First-principles data

A neutral nickel vacancy defect (VNi) in rhombohedral La₂Ru₃Ni in R3̄m (24-atom cell, chemical potentials of the pure elements) was studied in OFR2 (remark: doubtful: it includes the strain energy of another functional's geometry), where its formation enthalpy equals 1.53 eV.
A neutral Ta vacancy in TaCuGe in Pnma (24-atom cell, from the pure elements) was studied in PET-MAD-S 1.6 (machine-learned potential), where its formation enthalpy equals 1.26 eV.
A neutral hydrogen interstitial defect (Hᵢ) in cubic MnPd₇ in Fm3̄m (32-atom supercell, Pd-rich conditions) was studied in HSE06 (remark: not the ground state; doubtful: it includes the strain energy of another functional's geometry), where its formation enthalpy equals 0.05 eV.
A neutral palladium antisite on the scandium site (PdSc) in tetragonal ScPd₂Ni in P4/mmm (32-atom cell, chemical potentials of the pure elements) was studied in SevenNet-l3i5 (machine-learned potential), where its formation enthalpy equals 2.81 eV.
Within vdW-DF-C09, a neutral In interstitial in In2AlAsSb2 in I-4m2 (30-atom cell, from the pure elements) (remark: doubtful: it includes the strain energy of another functional's geometry) is found to have a formation enthalpy of 1.97 eV.
A neutral boron interstitial defect (Bᵢ) in orthorhombic CoNiInSb in Pmma (32-atom cell, chemical potentials of the pure elements) was studied in r²SCAN (remark: doubtful: it includes the strain energy of another functional's geometry), where its formation enthalpy equals 1.49 eV.
A neutral nitrogen interstitial defect (Nᵢ) in tetragonal IrCu₂Al₃ in P4/mmm (24-atom cell, chemical potentials of the pure elements) was studied in HSE06 (remark: doubtful: it includes the strain energy of another functional's geometry), where its formation enthalpy equals 1.03 eV.
Within HSE06, a neutral C vacancy (site 5 of 5) in NbSi4C5 in P3m1 (70-atom cell, from the pure elements) (remark: doubtful: it includes the strain energy of another functional's geometry) is found to have a formation enthalpy of 4.17 eV.